First-principles data

monoclinic HfO2, Mg_Hf–V_O pair, on the O site with 3 Hf neighbours at a mean 2.08 Å, net spin 1 μB at charge -1 and 0 μB at charge -2, in a metastable form at charge -2
functional: HISS
remark: such values missed their lab check
vertical optical ionization energy, electron to the conduction band, initial charge state -2: 1.91 eV